DFT results

Q: What does vdW-DF2 give for the (11-20) surface of Sr2Ag6Sn [P-3m1] (11.9 Å film) (remark: doubtful: it includes the strain energy of another functional's geometry)?
A: The surface energy is 0.43 J/m².